Simulation summary

r2SCAN gives a neutral ruthenium monovacancy in Heusler AlRu₂Ti (space group Fm-3m, no. 225) (32-atom simulation cell) (remark: doubtful) a density of states within about 0.4 eV of the Fermi energy of 0.677 states/eV per atom.